Simulation summary

PET-OMat-S (machine-learned potential) predicts that hexagonal MoP (-2% biaxial strain in the (11-20) plane) has a lowest optical phonon at the zone centre (negative if imaginary) of 394.3 cm⁻¹.
DFT-r2SCAN predicts that intermetallic Zr₂NiZn in P4/mmm has a density of 7.360 g/cm³, a mean distance to the nearest neighbour of 2.803 Å, a lattice constant a of 3.277 Å, a lattice constant c of 6.439 Å and a mean distance from the Ni site to its 12 nearest neighbours of 2.939 Å.